Compound  System  Theory  ¹³C hyperfine tensor eigenvalue with the smallest absolute value [MHz]  Intermediate-magnitude principal value of the ¹³C hyperfine tensor [MHz]  Principal ¹³C hyperfine coupling constant of largest magnitude [MHz]  Core contribution to A_iso(¹³C) [MHz]
4H-silicon carbide  complex formed by a Si monovacancy and O substituting for C, 4H polytype, charge 0, spin 1, on the hexagonal site of C and the quasi-cubic site of Si, about Cs symmetry, nucleus: C with 4 Si at 1.88 to 1.90 Å, 2.95 Å from the atom with the most spin, mean of 2 alike  HSE06  5.38  5.42  10.8  -1.72